With GGA-PBEsol, we obtain for TiNbWAl (P4mm, no. 99) a computed band gap of 0.0 eV. Calculations on a (100) slab of NbRuAu (Cmcm, no. 63) (7.6 Å slab) with GGA-PBEsol yield a computed band gap of 0.0 eV. Calculations on ordered Ba0.25Ca0.75Se (P4/mmm, no. 123) with HSE yield a computed band gap of 2.8 eV. With HSE, we obtain for a (101) slab of Zr4NiP (P4/mcc, no. 124) (4.1 Å slab) a computed band gap of 0.0 eV. Calculations on the (101) surface of Nb4NiAs (P4/mcc) (3.9 Å film) with PBEsol+DMFT yield a computed band gap of 0.0 eV. Calculations on RbCdSbBr3Cl3 (P1, no. 1) with DD-r²SCANH yield a computed band gap of 5.1 eV. Calculations on Zr5Ru (C2/m, no. 12) with LDA yield a computed band gap of 0.0 eV. Calculations on the (10-10) surface of Ru2CoAl3 (P-3m1) (10.8 Å film) with r²SCAN yield a computed band gap of 0.0 eV. With GAM, we obtain for BeZnGe2As4 (I-4) a computed band gap of 0.5 eV. Calculations on a (110) slab of Ca2HgSn (Fm-3m, no. 225) (8.0 Å slab) with HSE yield a computed band gap of 0.0 eV. With OFR2, we obtain for Sc4IrRh3Pt4Zn4 (P-43m, no. 215) a computed band gap of 0.0 eV. Calculations on a (10-10) slab of Hf2AlC MAX phase (P6_3/mmc, no. 194) (11.2 Å slab) with HSEsol yield a computed band gap of 0.0 eV.